Computed values

When a (110)-oriented surface of TiTa2NbC4 (No. 99) (8.8 Å thick film) is calculated with BEEF-vdW, the calculated energy band gap is 0.0 eV. We ran r²SCAN on a substitutional N impurity at the O site (4-fold site) in T′-type La326 (1/18 substitution) and found that its a is 3.990 Å, its unit-cell parameter c is 19.41 Å, its ⟨d⟩ from the doped site to its 4 NNs is 2.326 Å and its volumetric strain based on volume per atom is 2.246 %. When a neutral Zn-on-Sn antisite in ZnSnSi2O7 (No. 15) (44-atom supercell, referenced to the pure elements) is calculated with r2SCAN+D3(BJ)-ATM (remark: doubtful: it includes the strain energy of another functional's geometry), the energy of formation is 5.1 eV. When BaPb2S3 (No. 164) is calculated with LDA, the calculated largest gap near E_F is 0.996 eV and the calculated E_LUMO − E_HOMO is 0.996 eV. We ran r2SCAN+D4 on a (100)-oriented surface of RbCuFCl2 (No. 140) (7.3 Å thick film) and found that its surface energy γ is 0.3 J/m^2. We ran r2SCAN+SOC on a (100)-oriented surface of Pt4In (No. 87) (6.3 Å thick film) (remark: doubtful: it includes the strain energy of another functional's geometry) and found that its surface energy γ is 1.7 J/m^2. We ran r2SCAN+SOC on a substitutional La impurity at the Sr site in Sr2PdIn2Sn4 (No. 139) (1/8 substitution) and found that its DOS near E_F (about ±0.4 eV) is 0.466 states/eV per atom. When the (010) surface of Nb4Ni (Fmmm) (6.4 Å film) is calculated with r²SCAN, the surface energy γ is 2.3 J/m^2. When Hf5ZrCo2 (No. 8) is calculated with HSE12s, the DOS near E_F (about ±0.4 eV) is 0.837 states/eV per atom and the excess enthalpy over a mechanical mixture of Cmcm Zr3Co and Cmcm Hf3Co is -1.571 meV/atom. When a substitutional Zn impurity at the Al site in V7Al (No. 166) (1/4 substitution) is calculated with HSE06 (remark: doubtful: it includes the strain energy of another functional's geometry), the ΔE_sub is 0.8 eV. We ran rVV10 on a free-standing 2D crystal of SnZnSe2 (No. 186) (3-layer stack) and found that its cleaving energy is 0.4 J/m^2. We ran r2SCAN+D3(BJ)-ATM on a (110)-oriented surface of SrScAgSSe2 (No. 63) (11.5 Å thick film) and found that its surface energy γ is 0.8 J/m^2.